Computed values

When HgMn2SSe2 (Imm2) is calculated with DFT (PBE), the volumetric mass density is 5.303 g/cm3, the mean nearest-neighbour (NN) spacing is 2.523 Å, the lattice parameter a is 4.202 Å, the lattice constant b is 4.212 Å, the lattice constant c is 17.71 Å and the mean distance between the manganese site and the 4 closest atoms is 2.530 Å.
When LuYAl2O6 (P4/mmm, #123) is calculated with DFT (PBE), the volumetric mass density is 6.813 g/cm3, the mean nearest-neighbour (NN) spacing is 1.999 Å, the lattice parameter a is 5.225 Å, the lattice constant c is 3.694 Å and the mean distance between the lutetium site and the 12 closest atoms is 2.606 Å.
When ordered Ga0.875Al0.125As (P-4m2, #115) is calculated with DFT (PBEsol), the volumetric mass density is 5.099 g/cm3, the mean nearest-neighbour (NN) spacing is 2.451 Å, the lattice parameter a is 4.006 Å, the lattice constant c is 22.62 Å and the mean distance between the arsenic site and the 4 closest atoms is 2.451 Å.
When L12 AuAg3 is calculated with DFT (PBEsol), the volumetric mass density is 12.96 g/cm3, the mean nearest-neighbour (NN) spacing is 2.868 Å, the lattice parameter a is 4.056 Å and the mean distance between the silver site and the 12 closest atoms is 2.868 Å.
We ran DFT (PBEsol) on cubic strontium chloride (starting space group Pbcn) and found that its volumetric mass density is 3.196 g/cm3, its mean nearest-neighbour (NN) spacing is 2.990 Å, its lattice parameter a is 6.906 Å and its shortest interatomic distance involving Sr is 2.990 Å. In experiments on SrCl2 (Fm-3m), the density is 3.052 g/cm³ (fluorite, 300 K, X-ray density) and a = 6.994 Å (cubic).
When Fe6PtCu (P4/mmm, #123) is calculated with DFT (PBEsol), the volumetric mass density is 10.50 g/cm3, the mean nearest-neighbour (NN) spacing is 2.509 Å, the lattice parameter a is 3.621 Å, the lattice constant c is 7.158 Å and the mean distance between the copper site and the 12 closest atoms is 2.515 Å.
When Sb3Ga3N4As2 (P3m1, #156) is calculated with DFT (PBEsol), the volumetric mass density is 5.836 g/cm3, the mean nearest-neighbour (NN) spacing is 2.183 Å, the lattice parameter a is 3.528 Å, the lattice constant c is 20.59 Å and the first-shell ⟨d⟩ at the Sb site is 2.350 Å.
When PbMgSSe (P4/mmm, #123) is calculated with DFT (PBE), the volumetric mass density is 5.737 g/cm3, the mean nearest-neighbour (NN) spacing is 2.868 Å, the lattice parameter a is 4.158 Å, the lattice constant c is 5.736 Å and the mean distance between the magnesium site and the 6 closest atoms is 2.916 Å.
We ran rVV10 on Sn4SSeTe2 (Pm, #6) and found that its volumetric mass density is 5.593 g/cm3, its mean nearest-neighbour (NN) spacing is 2.812 Å, its lattice parameter a is 4.747 Å, its lattice constant b is 4.342 Å, its lattice constant c is 12.12 Å and its β (conventional cell) is 90.35 °.
We ran DFT (PBEsol) on Pb4SSe2Te (P3m1) and found that its volumetric mass density is 6.596 g/cm3, its mean nearest-neighbour (NN) spacing is 2.922 Å, its lattice parameter a is 5.171 Å, its lattice constant c is 12.46 Å and its mean distance between the lead site and the 4 closest atoms is 2.981 Å.
When Mg2MoP2F (P-6m2, #187) is calculated with DFT (PBEsol), the volumetric mass density is 3.713 g/cm3, the mean nearest-neighbour (NN) spacing is 2.172 Å, the lattice parameter a is 3.385 Å, the lattice constant c is 10.16 Å and the mean distance between the phosphorus site and the 6 closest atoms is 2.527 Å.
We ran DFT (PBEsol) on Ga8P3NAs4 (R3m, #160) and found that its volumetric mass density is 4.981 g/cm3, its mean nearest-neighbour (NN) spacing is 2.263 Å, its lattice parameter a is 7.681 Å and its lattice constant c is 18.88 Å.